Simulation summary

Q: What does DFT (r2SCAN) give for the Co-Ir compound CoIr$_5$ in Cmmm, #65?
A: The elastic constant C$_{44}$ is 246 GPa, the elastic constant C$_{55}$ is 240 GPa and the elastic constant C$_{66}$ is 246 GPa.

Q: What does DFT (r2SCAN) give for WMoFeB$_2$ (tungsten molybdenum iron boride) in Imm2, #44?
A: The largest on-site spin moment (sphere-integrated) is 1.72 μ_B.